Compound, Case, Functional, Result
the third intermediate in the aqueous cleavage of the Mo-O bond of MoO2(OH)-OMoO2OH (a cluster model of MoO3) by acetic acid, "3 further explicit waters, etchant at 1 mol/L, a path on which the metal first binds the new group; at this point: with the bond whole and a new group other than water on the metal", ωB97M-V/SMD//B3LYP-D4, Mo-O Wiberg bond order (bond to the leaving group) 0.27
"hydrolysis TS of the Mo-O bond in the MoO3 cluster model MoO2(OH)-OMoO2OH, solvated in water", "no further explicit waters, etchant at 1 mol/L, hydrolysis; at this point: Mo-O breaks", ωB97M-V/SMD//B3LYP-D4, Mo-O Wiberg bond order (bond to the leaving group) 0.03; intrinsic atomic orbital partial charge on the central molybdenum atom 1.95 e; IAO atomic charge on the departing O atom -0.78 e
MoO2(OH)-OMoO2OH cluster model of MoO3 at the first transition state of molybdenum–oxygen bond scission by HF2⁻ in water, "no further explicit waters, etchant at 1 mol/L, a path on which the metal first binds the new group; at this point: Mo-F forms", ωB97M-V/SMD//B3LYP-D4, Mo-O Wiberg bond order (bond to the leaving group) 0.76; intrinsic atomic orbital partial charge on the central molybdenum atom 1.94 e; IAO atomic charge on the departing O atom -0.81 e; Mo-F Wiberg bond order (forming bond) 0.06